With DFT-r2SCAN, we obtain for the Mg-Y-Sn compound MgYSn₂ in I4/mmm a unit cell dimension a of 4.559 Å, a length of lattice vector c of 9.440 Å, a density ρ of 5.935 g/cm³, a mean nearest-neighbour distance of 3.224 Å and a minimum distance between any two atoms of 3.224 Å. Calculations on the hafnium zirconium vanadium nitride HfZr₂V₂N₅ in R3̄m with DFT-r2SCAN (remark: not the ground state; doubtful) yield a unit cell dimension a of 3.146 Å and a length of lattice vector c of 37.28 Å.